adsorbed O2 on Rh(111) with preadsorbed O at 11.9 atoms/nm², 1.01 nm² surface supercell / optB88-vdW//rev-vdW-DF2 (remark: the same calculation in rev-vdW-DF2 missed its lab check on clean surfaces) / adsorption energy (negative if bound) -0.35 eV